DFT results

## thorium at the coherent interface between Ir(111) and Ru(0001), area per solute 0.77 nm², surface cell ratio 1:1, relative rotation 0°, residual Ru strain 0.5% / 0.5%
GGA-PBEsol results
remark: the same calculation in r2SCAN missed its lab check; an idealized interface, with no sites tried inside the Ru; the conductor would break within itself first
Rice-Wang strengthening energy per solute atom (positive = strengthening, negative = embrittling), solute remaining on the Ru surface: -2.59 eV